Computed values

Calculations on the indium gallium aluminum nitride InGa$_3$Al$_2$N$_6$ (P3m1) (+2% isotropic strain within the (11$\bar{2}$0) plane) with PBEsol yield an atomic volume of 12.0 A^3/atom.
With WC, we obtain for Ru2Co2PdNi3 (Pmm2) a D(E) averaged from about 0.2 eV below to about 0.2 eV above E$_F$ of 1.555 states/eV per atom, a spin polarization near the Fermi level of -9.56 % and a highest spin magnetic moment among all atomic sites of 1.478 μ_B.
Calculations on IrCuAl2 (Cmme) with PBEsol yield a longest Ir bond length in the first coordination shell of 3.153 Å.
With PBE, we obtain for the lead tin germanide PbSnGe$_2$ (P$\bar{4}$m2) an atomic volume of 31.9 A^3/atom.
With MACE-MPA-0 (machine-learned potential), we obtain for the Ru-Ni compound Ru$_2$Ni (P4/nmm) a frequency of the lowest Γ-point optical mode (negative values denote imaginary frequencies) of 97.81 cm^-1.
Calculations on AgCl4In (C2/m) with PET-OMAD-S+D3(BJ) (machine-learned potential) yield an E$_f$ of -0.95 eV/atom.
With HSE06, we obtain for double perovskite Cs$_2$CuBiCl$_6$ (under 4 GPa) a computed E$_g$ of 2.08 eV.
With HSEsol, we obtain for ordered Ba$_{0.5}$Ca$_{0.5}$TiO$_3$ (Pmm2) a computed E$_g$^dir of 4.270 eV.
With LDA, we obtain for AlB$_3$N$_4$ (P$\bar{6}$m2) (under 6 GPa) an atomic volume of 9.2 A^3/atom.
Calculations on the chromium molybdenum nitride CrMoN$_2$ (P$\bar{3}$m1) with PW91 yield a D(E) averaged from about 0.2 eV below to about 0.2 eV above E$_F$ of 0.646 states/eV per atom and a mean Fermi speed of 4.541 10⁵ m/s.
With LDA, we obtain for SnSi4C5 (R3m) a hole effective mass (harmonic mean over directions) of 0.602 m_e.
With PBEsol, we obtain for Mg4STe3 (P-4m2) (+0.75% biaxial strain in the (001) plane) an atomic volume of 30.3 A^3/atom.
Calculations on the magnesium manganese zinc carbide Mg$_8$Mn$_2$Zn$_3$C$_4$ (Cmmm) with PBE yield an E$_f$ of 0.42 eV/atom.
With r2SCAN+rVV10, we obtain for SiC (P$\bar{6}$m2) (+1.2% isotropic strain within the (0001) plane) a strain energy per atom of 8.714 meV/atom and a mean in-plane stress σ$_∥$ (positive = tensile) of 8.125 GPa.
Calculations on the lead germanide PbGe$_{15}$ (P3m1) with PET-OMat-S (machine-learned potential) yield a shear modulus (VRH average) of 33.21 GPa, a polycrystalline Young's modulus (Hill) of 81.79 GPa, a C11 of 96.62 GPa, a C12 of 27.21 GPa, a C13 of 25.72 GPa and a C33 of 106.4 GPa.
With PBE, we obtain for MgCd3Zn3O7 (Cm) (-0.8% uniaxial strain along [001]) a computed E$_g$^dir of 0.344 eV.